Calculated properties

According to rev-vdW-DF2, solid Ga(C11H24N3)3 (C11H24N3 has SMILES CCN(CC)C(=NC(C)C)[N-]C(C)C) (molecular crystal, space group C2/c, 2 formula units per primitive cell, hypothetical packing copied from the In analogue) has an average gallium–nitrogen bond length of 2.117 Å, a shortest intermolecular hydrogen–hydrogen contact distance of 2.13 Å, an intermolecular d_min(C···H) of 2.83 Å and a shortest intermolecular carbon–carbon contact distance of 3.76 Å.